Computed values

Within r2SCAN+rVV10 with HSE06 band edges, Mn on Ca's site in Ca8AsP3I4 [R-3m] (site 18h at 0.16 0.84 0.6) is found to have a (+1/0) level relative to the valence band maximum of 0.34 eV and a (+1/0) level's depth below the conduction band minimum of 1.93 eV.